First-principles data

Within r2SCAN+rVV10, PtIr2(NH3)10Cl10 (space group #12) is found to have an electric field gradient Vzz at Ir of 11.2 ×10²¹ V/m², an EFG asymmetry (Ir) of 0.04, a modulus of the iridium nuclear quadrupole coupling e²Qq/h of 221 MHz and a highest-frequency Ir NQR line of 111 MHz. C12H11Br2HgN3O2 (space group #2) was studied in r2SCAN+rVV10, where its electric field gradient Vzz at Hg equals -36.1 ×10²¹ V/m², its EFG asymmetry (Hg) equals 0.67, its modulus of the mercury nuclear quadrupole coupling e²Qq/h equals 338 MHz and its highest-frequency Hg NQR line equals 181 MHz. Within r2SCAN+rVV10, NaSn3SbTe5 (space group #160) is found to have an electric field gradient Vzz at Sb of 0.091 ×10²¹ V/m² and an EFG asymmetry (Sb) of 0.00. Within r2SCAN+rVV10, Sr3Pt2Bi4 (space group #12) is found to have an electric field gradient Vzz at Pt of 18.7 ×10²¹ V/m² and an EFG asymmetry (Pt) of 0.48. VNi2PdPt (space group P21/m) was studied in DFT-r2SCAN, where its electric field gradient Vzz at Pt equals -6.25 ×10²¹ V/m² and its EFG asymmetry (Pt) equals 0.08. Within DFT-r2SCAN, Cr2Ni6Pt (space group #12) is found to have an electric field gradient Vzz at Pt of -11.9 ×10²¹ V/m² and an EFG asymmetry (Pt) of 0.51. Within r2SCAN+rVV10, FrAuO2 (space group #63) is found to have an electric field gradient Vzz at Au of -14.6 ×10²¹ V/m², an EFG asymmetry (Au) of 0.72, a modulus of the gold nuclear quadrupole coupling e²Qq/h of 192 MHz and a highest-frequency Au NQR line of 104 MHz. Within DFT-r2SCAN, AgAu2Zn (space group #65) is found to have an electric field gradient Vzz at Au of 8.02 ×10²¹ V/m², an EFG asymmetry (Au) of 0.97, a modulus of the gold nuclear quadrupole coupling e²Qq/h of 106 MHz and a highest-frequency Au NQR line of 60.9 MHz. Within r2SCAN+U, SrHgNiF6 (space group #163) is found to have an electric field gradient Vzz at Hg of 12.3 ×10²¹ V/m² and an EFG asymmetry (Hg) of 0.00. RbTl2HgBr5 (space group #140) was studied in r2SCAN+rVV10, where its electric field gradient Vzz at Hg equals -6.70 ×10²¹ V/m², its EFG asymmetry (Hg) equals 0.00, its modulus of the mercury nuclear quadrupole coupling e²Qq/h equals 62.7 MHz and its highest-frequency Hg NQR line equals 31.4 MHz. Within DFT-r2SCAN, Mg2HgS3 (space group #43) is found to have an electric field gradient Vzz at Hg of 1.50 ×10²¹ V/m², an EFG asymmetry (Hg) of 0.44, a modulus of the mercury nuclear quadrupole coupling e²Qq/h of 14.0 MHz and a highest-frequency Hg NQR line of 7.24 MHz. Within DFT-r2SCAN, Sc4RhPt2Zn (space group R-3m) is found to have an electric field gradient Vzz at Pt of -0.38 ×10²¹ V/m² and an EFG asymmetry (Pt) of 0.00. Y3AgGa (space group #63) was studied in DFT-r2SCAN, where its electric field gradient Vzz at Ag equals -1.95 ×10²¹ V/m², its EFG asymmetry (Ag) equals 0.33, its electric field gradient Vzz at Ga equals -0.30 ×10²¹ V/m², its EFG asymmetry (Ga) equals 0.38, its modulus of the gallium nuclear quadrupole coupling e²Qq/h equals 1.26 MHz and its highest-frequency Ga NQR line equals 0.645 MHz. La2Au4ZnGe3 (space group #115) was studied in DFT-r2SCAN, where its electric field gradient Vzz at La equals 4.66 ×10²¹ V/m². MgNiIr (space group #74) was studied in DFT-r2SCAN, where its electric field gradient Vzz at Ir equals -17.5 ×10²¹ V/m², its EFG asymmetry (Ir) equals 0.20, its modulus of the iridium nuclear quadrupole coupling e²Qq/h equals 345 MHz and its highest-frequency Ir NQR line equals 174 MHz. Cs2HgMoCl6 (space group R-3m) was studied in r2SCAN+U+rVV10, where its electric field gradient Vzz at Hg equals -5.50 ×10²¹ V/m², its EFG asymmetry (Hg) equals 0.00, its modulus of the mercury nuclear quadrupole coupling e²Qq/h equals 51.5 MHz and its highest-frequency Hg NQR line equals 25.7 MHz.